DFT results

Formula; Symmetry; System; Method; Remark; Result
Sr2AuO2Br; No. 166; keeping the Sr2AuO2Cl lattice; LAK; -; calculated smallest direct gap 2.921 eV
In2Ga2AsSb2P; No. 6; -; HISS; -; volume 27.2 Å³ per atom
Os2AlInO8; P-1; -; DFT (PBEsol); -; formation energy -1.54 eV per atom
BaSrCa2P2O; No. 107; -; RS-DDH; -; calculated smallest direct gap 1.650 eV
ZrTi3S8; R-3m; at 1.5 GPa; r2SCAN meta-GGA; doubtful; lowest optical phonon at the zone centre (negative if imaginary) -86.45 cm⁻¹
GaBr2I; No. 194; -; AM05; -; hole mass (harmonic mean over directions) 1.239 m_e
YGaOSe2; No. 129; -; HISS+SOC; -; "calculated smallest direct gap 2.048 eV; hole mass (harmonic mean over directions) 0.499 m_e"
CdTl2SiSe4; I-42m; -; PET-OMat-S (machine-learned potential); without LO-TO splitting; highest zone-center phonon 385 cm⁻¹
Ti3Ru; Fm-3m; -; DFT (PBEsol); -; lowest optical phonon at the zone centre (negative if imaginary) 173.0 cm⁻¹
V6PdSb; No. 200; -; WC; doubtful: it includes the strain energy of another functional's geometry; formation energy -0.11 eV per atom
CaIn2O4; No. 63; under biaxial strain of +0.5% in the (100) plane; r2SCAN meta-GGA; -; volume 12.7 Å³ per atom
La2Ni3Ge; No. 166; -; HSE06 hybrid DFT; doubtful: it relaxed to a cell whose proportions differ from the given one's by over 8%; formation energy -0.39 eV per atom
BeAg2I3Br; No. 8; -; GFN1-xTB (tight binding); -; "hole mass (harmonic mean over directions) 0.944 m_e; shear modulus (Hill average) 6.54 GPa; Young's modulus (Hill average) 17.58 GPa; highest zone-centre vibration of the computed cell 530.9 cm⁻¹; energy of mixing from BeAg2I4 and BeAg2Br4 in the I-42m structure -4.363 meV/atom; Poisson's ratio (Hill average) 0.344"
MgCu2In; No. 123; -; HSE06 hybrid DFT; -; elastic Debye temperature 291.1 K
Bi2Sb4O8S; No. 2; -; HSE06 hybrid DFT; without LO-TO splitting; highest zone-center phonon 748 cm⁻¹
Ga5Sb3N6As2; P3m1; -; DFT (PBEsol); -; formation energy 0.05 eV per atom